DFT (LDA) gives P1 Pb1 Te3 (space group No. 14) (remark: doubtful) an effective mass of electrons of 0.34 m_0.

DFT-PBEsol gives ordered In₀.₅Al₀.₅N (space group No. 160) (under an applied pressure of 6 GPa) an a-axis lattice constant of 3.260 Å, a c-axis lattice parameter of 16.23 Å, a volumetric mass density of 5.661 g/cm^3, a mean NN distance of 1.930 Å, a shortest N–X distance (X in the first shell) of 1.842 Å and a maximum first-shell bond length around nitrogen of 2.147 Å.

HSE06@PBE predicts that Ge3 N8 Si2 Sn1 (space group No. 6) (+4.5% shear deformation between [001] and [010]) has a theoretical band gap of 3.38 eV.

DFT (r2SCAN) predicts that ordered Sc₀.₆In₀.₄N (space group No. 166) (under an applied pressure of 8 GPa) has a theoretical band gap of 1.59 eV.